orthorhombic InLa$_{2}$Si$_{2}$ (Pbam) (r2SCAN structure, axes c < a < b) was studied in r²SCAN + Boltzmann transport with a constant relaxation time (remark: this method missed its lab check on Hall coefficients for a constant mean free path; a component's sign depends on the scattering that is assumed; so anisotropic that a polycrystal's value can lie far from the mean), where its ordinary weak-field Hall coefficient at 295 K (negative if electron-like) (field along a) equals -2.26 ×10⁻¹⁰ m³/C, its ordinary weak-field Hall coefficient at 295 K (negative if electron-like) (field along b) equals 3.72 ×10⁻¹⁰ m³/C, its ordinary weak-field Hall coefficient at 295 K (negative if electron-like) (field along c) equals 28.6 ×10⁻¹⁰ m³/C and its ordinary weak-field Hall coefficient at 295 K (negative if electron-like) (averaged over directions) equals 10.0 ×10⁻¹⁰ m³/C.

Within r2SCAN, an O atom (bonded to 2 In and 1 Zn; 2.85 Å from the defect) at an O vacancy holding one H (charge +1; as H on metal; the missing O was bonded to 2 In and 2 Zn; nearest metals In at 2.0 Å, Zn at 2.2 Å, In at 2.3 Å, Zn at 2.6 Å and In at 3.4 Å) in amorphous In-Ga-Zn oxide (In:Ga:Zn = 4:2:3) (remark: not checked against measurements; a learned potential made the glass; without the cell's charged background, about 0.2 eV higher per unit of positive charge; with the core hole its sign may differ) is found to have an initial-state O 1s binding-energy shift (relative to its element's mean in the defect-free film) of -0.15 eV and an initial-state O 1s binding-energy shift (relative to the same atom without the defect) of 0.17 eV.

Within rev-vdW-DF2//r²SCAN+rVV10, the reaction PCl3 → PCl2* + Cl* on Ge(100) (2×1) reconstructed surface with every dimer atom capped by one H (1.28 nm² cell) (remark: r2SCAN+rVV10 missed its lab check on barriers; a lower path may exist; a structure isn't fully relaxed; other bonds change too; the saddle may be that of another motion) is found to have an activation barrier (from the adsorbed state) of 1.81 eV and a transition-state energy (relative to the separated reactants) of 1.53 eV.

Within r²SCAN+rVV10, the reaction SiMe3(NMe2) → C5H14NSi* + H* (by C-H scission; SiMe3(NMe2) = (dimethylamino)trimethylsilane) on bare CoSi2(111), ending in a Si-Co-Si trilayer (1.10 nm² cell) (remark: not checked against measurements) is found to have a reaction energy (from the separated reactants to the adsorbed products) of -1.03 eV.

A Si atom (bonded to 3 O at 1.61 to 1.72 Å; 1.4 Å from the defect's centre; 6.5 Å into the amorphous SiO2 from the interface) at an O vacancy (charge 0; 5.9 Å into the amorphous SiO2 from the interface) in a stack of a-Al$_{2}$O$_{3}$ on a-SiO$_{2}$ was studied in HSE06 (remark: one small model of the interface), where its intrinsic-atomic-orbital (IAO) charge of Si (ground state) equals 1.37 e.

Within r²SCAN on r²SCAN+rVV10 geometries, a C atom (bonded to H, C and N; one of 2 alike) of intact adsorbed 1,3-dimethylimidazol-2-ylidene on Si(100)-(2×1), with one Cl on each dimer atom (coverage 0.85 per nm²) (remark: a bond of the surface opens) is found to have a Bader charge of C (ground state) of 0.29 e.

O-deficient, Pr-doped monoclinic ZrO$_{2}$ (P21/c), 6.25% of cation sites holding Pr and 1.56% of O sites empty for charge neutrality (stress-free, one quasi-random Zr30Pr2O63 cell) was studied in LDA (remark: not checked against measurements), where its shortest edge of the pseudocubic cell equals 5.107 Å, its middle edge of the pseudocubic cell equals 5.215 Å and its longest edge of the pseudocubic cell equals 5.249 Å.

the polar dissociation of an isolated C$_{2}$F$_{3}$Cl molecule to CFClCF⁺ and F⁻ by electron impact (parent molecule: chlorotrifluoroethylene) was studied in r²SCAN-D4//ωB97X-D3(BJ) (remark: not checked against measurements; a ground state's spin is unsure), where its thermochemical threshold energy at 0 K equals 11.43 eV.

Within PBEsol, the band of the O-H stretch of OH bonded to Hf (the 2nd highest in wavenumber of 3 such; one mode per cell) at the reacting site before the step Hf-O-H* + SiCl4 → Hf-O-SiCl3* + HCl (earlier: HfCl4 binds at O-H and loses Cl as HCl, then H2O replaces the grafted group's Cl with OH, releasing HCl (three times)) on hydroxylated (101) face of α-cristobalite SiO$_{2}$ with 4.9 OH nm⁻² present as single silanols (1.6 nm² cell) (remark: not checked against measurements; rough, from few k-points) is found to have an infrared intensity (per cell, summed over both in-plane directions) of 140 km/mol.

Within LC-ωPBE-D3(BJ)/SMD//B3LYP-D4, the aqueous etching reaction in which HF acts with H$_{3}$PO$_{4}$ to split the Si–N bond of Si(OH)$_{3}$-N(SiH$_{3}$)$_{2}$ (a model cluster for Si3N4) (3 further explicit waters, etchant at 1 mol/L, its parts already together, associative path) (remark: this method missed its lab check) is found to have a Gibbs energy of the third intermediate relative to the separated reactants (adduct, 25 °C) of 35.5 kJ/mol, a Gibbs energy of the fourth transition state relative to the separated reactants (H transfer, 25 °C) of 41.1 kJ/mol, a Gibbs energy of the fourth intermediate relative to the separated reactants (adduct, 25 °C) of 6.6 kJ/mol, a Gibbs energy of the fifth transition state relative to the separated reactants (Si-N breaks, 25 °C) of 12.0 kJ/mol and a Gibbs energy of the product complex relative to the separated reactants (25 °C) of -28.1 kJ/mol.

Within r²SCAN ΔSCF, an O atom (bonded to 2 Hf at 2.00 to 2.06 Å and 1 W at 2.01 Å; 1.9 Å into the monoclinic HfO2(010) from the electrode's outer plane) in a stack of W(110)–monoclinic HfO$_{2}$(010)–W(110) junction with O added at an areal density of 5.6 nm⁻² (remark: atoms' shifts narrowly missed their lab check; one small model of the interface; the shift's zero is unsure by a few tenths of an eV) is found to have a core-level O 1s binding-energy shift (relative to the mean line 3 to 5.5 Å from the metal in the monoclinic HfO2(010)) of -0.65 eV.

gaseous SiBr(NMe2)2 (name: bromobis(dimethylamido)silicon) was studied in binary-encounter-Bethe (BEB) theory on Hartree-Fock orbitals with an ωB97M-V threshold (remark: not checked against measurements), where its electron-impact ionization rate coefficient (Maxwellian electrons, kT = 2 eV) equals 8.7e-16 m³/s, its electron-impact ionization rate coefficient (Maxwellian electrons, kT = 3 eV) equals 5.6e-15 m³/s, its electron-impact ionization rate coefficient (Maxwellian electrons, kT = 5 eV) equals 3.2e-14 m³/s and its electron-impact ionization rate coefficient (Maxwellian electrons, kT = 10 eV) equals 1.6e-13 m³/s.